Calculated properties

At the r2SCAN meta-GGA level, K₂NaMgF₆ (space group Fm3̄m) shows a mean Bader charge (K) of 0.90 e, a mean Bader charge (Na) of 0.89 e, a mean Bader charge (Mg) of 1.78 e and a mean Bader charge (F) of -0.75 e.